compound	space group	system	theory	volume per atom [Å³ per atom]
NbCr2Si6	C222	-2% biaxial strain in the (001) plane	PBE	12.6
Ga4AlN5	I-4m2	biaxial ε_∥ = +1.5%, (100) plane	PBE	11.8
Ni2GeSi	Pmm2	-	PET-OMat-S (machine-learned potential)	12.4
AlB7N8	Cm	biaxial ε_∥ = +3%, (001) plane	PBE	6.8
In2SbAs	P-4m2	-	LDA	30.3
AlB2P2As	Imm2	under uniaxial strain of -3% in the [010] direction	PBEsol	14.6
YSc4N5	I4/m	-	PET-MAD-S 1.6 (machine-learned potential)	12.0
Os6Al2C	P4/mmm	-	MACE-MPA-0 (machine-learned potential)	13.6